DFT results

Formula & Symmetry & Case & Method & E$_{surf}$ [J/m²] \\
\hline
(10$\bar{1}$1)-oriented rhombohedral SrPt$_2$Al surface & R$\bar{3}$m & terminated by half a plane of Sr over Pt & r²SCAN & 1.2 \\
(101)-oriented orthorhombic IO$_2$F surface & P2$_1$2$_1$2$_1$ & terminated by F over O & r²SCAN+rVV10 & 0.3 \\
LaSiO3F & P-62c & (10-12) surface, ending in F over SiO2 & r²SCAN & 1.6 \\
(201)-oriented monoclinic Ta$_5$S$_8$ surface & C2/m & terminated by Ta over S & r²SCAN+rVV10 & 1.2 \\
(100)-oriented cubic Pd$_2$ZrIn surface & Fm$\bar{3}$m & terminated by half a plane of Pd over ZrIn & r²SCAN & 1.8 \\
(110)-oriented cubic PtHg$_4$ surface & Im$\bar{3}$m & terminated by half a plane of Hg over PtHg$_2$ & r²SCAN & 0.7 \\
Mg2SiO4 & Fd-3m & (100) surface, ending in half a plane of Mg2O4 over Si, Mg2O4 and Si & r²SCAN & 1.6 \\
(101)-oriented orthorhombic BiAsS$_3$ surface & Pnma & terminated by S over AsS and S & r²SCAN+rVV10 & 0.3 \\
(100)-oriented tetragonal CsSnI$_3$ surface & - & terminated by I over CsSnI & r²SCAN+rVV10 & 0.2 \\
(010)-oriented orthorhombic La$_2$Cu$_2$O$_5$ surface & Pbam & terminated by O over La & r²SCAN & 0.7 \\
(010)-oriented monoclinic BaVAs$_2$O$_8$ surface & P2$_1$/c & terminated by O over O, As and O & r²SCAN+U & 0.8 \\
(20$\bar{1}$)-oriented monoclinic Sr$_2$Ru$_2$Ge$_2$N surface & C2/m & terminated by half a plane of N over Sr & r²SCAN & 1.2 \\